DFT results

SnBr2 (Pnma) was studied in r2SCAN+rVV10, where its formation energy equals -0.82 eV/atom. Measurements on SnBr2 (Pnma) find a formation enthalpy of -268 kJ/mol (orthorhombic).
Pt2NbAl (P63/mmc) was studied in r²SCAN, where its formation energy equals -0.86 eV/atom.
Within r²SCAN, RbBr3 (R-3m) is found to have a formation energy of -1.03 eV/atom. As measured, RbBr3 (Pnma) has a formation enthalpy of -100 kcal/mol, or -1.084 eV/atom (298 K).
Within r²SCAN, Ba2YbPt2 (P-3m1) is found to have a formation energy of -0.85 eV/atom.
TaIr2Zn (I4/mmm) was studied in PBEsol, where its formation energy equals -0.55 eV/atom.
Cd2Mn3O8 (C2/m) was studied in r2SCAN+U, where its formation energy equals -1.76 eV/atom.
Within r2SCAN+rVV10, Pb3O2F2 (Immm) is found to have a formation energy of -1.70 eV/atom.
NaTlBr4 (I-42m) was studied in r2SCAN+rVV10, where its formation energy equals -0.93 eV/atom.
Within r²SCAN, LaGeSi (I-4m2) is found to have a formation energy of -0.70 eV/atom.
LuNbO4 (I41/amd) was studied in r²SCAN, where its formation energy equals -3.29 eV/atom.
SrY2S2F4 (I4mm) was studied in optB86b-vdW, where its formation energy equals -3.42 eV/atom.
MgRu2Si (Fm-3m) was studied in r²SCAN, where its formation energy equals -0.36 eV/atom.